crystal	symmetry	case	theory	remark	result
Al₂Cs₂OS₃	No. 166	-	DFT (PBE)	doubtful: the cell and its end members may not have kept one structure	ΔH_mix relative to CsAlO₂ (Fd3̄m) and CsAlS₂ (Fd3̄m) -54.62 meV/atom
rock-salt hafnium nitride	No. 225	-	DFT (PBEsol)	-	electronic density of states near the Fermi level (within about 0.2 eV) 0.312 states/eV per atom; mean magnitude of the group velocity on the Fermi surface 10.72 10⁵ m/s
K2NaCoF6	F-43m	-	DFT (PBEsol)	-	maximum spin magnetic moment on a single atom 3.103 Bohr magnetons
Bi₃Cl₃Pb₂Sr₂	No. 8	-	PET-MAD-S 1.6 (machine-learned potential)	-	mean atomic volume 34.1 Å^3/atom
C₅Nb₂Si₃	No. 44	-	r2SCAN+D3(BJ)-ATM	doubtful: it includes the strain energy of another functional's geometry	heat of formation 0.06 eV atom⁻¹
COSc₂(101̄0) surface	No. 166	5.6 Å thick layer	DFT-LDA	doubtful: it includes the strain energy of another functional's geometry	γ_surf 2.96 J m⁻²
HfS₄Sn(100) surface	No. 4	12.4 Å thick layer	RPBE	-	electron affinity χ 5.73 eV
Al₂Mg	No. 141	zinc incorporated on the aluminum sublattice (Zn_Al), 1-in-16 doping, with +1.5% equibiaxial strain parallel to (001)	DFT (PBEsol)	-	electronic density of states near the Fermi level (within about 0.4 eV) 0.420 states/eV per atom
ordered Cd₀.₂Zn₀.₈Se(100) surface	No. 119	6.0 Å thick layer	DFT-LDA	-	γ_surf 0.53 J m⁻²
ordered Hf₀.₅Ti₀.₅N	No. 123	carbon incorporated on the nitrogen sublattice (C_N) (next to 2 Hf and 4 Ti), 25% C doping	SCAN	-	electronic density of states near the Fermi level (within about 0.4 eV) 0.337 states/eV per atom
AlGaAs2	Cm	(010) surface, 17.9 Å film	PW91	-	electron affinity χ 3.88 eV
AlMnY	-	slab cut parallel to the (100) plane, film thickness ~10 Å, plane indexed on the ordered lattice	DFT (r2SCAN)	-	electronic density of states near the Fermi level (within about 0.2 eV) 0.800 states/eV per atom; near-EF spin polarization -20.05 %; maximum spin magnetic moment on a single atom 3.619 Bohr magnetons
AlCNb₂ MAX phase	-	germanium incorporated on the aluminum sublattice (Ge_Al), 1 out of 8	DFT (PBE)	-	substitution energy E_sub 0.07 eV
ZrPCl	P3m1	under +0.8% of biaxial strain in the (0001) plane	DFT (r2SCAN)	-	calculated largest gap near EF 2.060 eV; calculated occupied-unoccupied gap 2.060 eV
Cd2ZnSeTe2	Imm2	(010) surface, 10.9 Å film	PBE0@PBE	-	calculated Eg^dir 2.631 eV
SSeSn	No. 1	two-dimensional crystal, thickness of 2 layers	revPBE+D3(BJ)	doubtful	electron affinity χ 5.21 eV
CLi₄SrTe(112̄0) surface	No. 160	8.5 Å thick layer	DFT-LDA	doubtful: the cells may differ in a second way, such as a distortion that only some of them made, so their differences needn't come from the stated change	VBM depth below vacuum 2.44 eV
Bi2Te2S	-	sheet	DFT (PBEsol)	-	electron affinity χ 4.86 eV
Hf2W2C3	R-3m	Cl substituting for C (next to 3 Hf and 3 W), 1 in 12	MACE-MPA-0 (machine-learned potential)	-	substitution energy E_sub 2.45 eV
Cu₄S₄Ti	No. 121	-	DFT (PBEsol)	-	unit-cell edge length a 5.370 Å; c-axis length 10.49 Å; ρ_calc 4.722 g/cm³; mean NN distance 2.292 Å; shortest interatomic contact 2.286 Å
Au₂CuSn₃(101̄0) surface	No. 164	3.7 Å thick layer	DFT (r2SCAN)	-	electronic density of states near the Fermi level (within about 0.2 eV) 0.490 states/eV per atom
Mo2CoNi	Pmmm	(110) surface, 8.6 Å film	DFT-LDA	-	work function Φ 5.34 eV
SnTe₂Zn	No. 160	two-dimensional crystal, thickness of 2 layers	PBE+D3(BJ)	doubtful	electron affinity χ 5.33 eV
BiSbTe₃	No. 166	-	PET-OMat-S+D3(BJ) (machine-learned potential)	-	heat of formation -0.17 eV atom⁻¹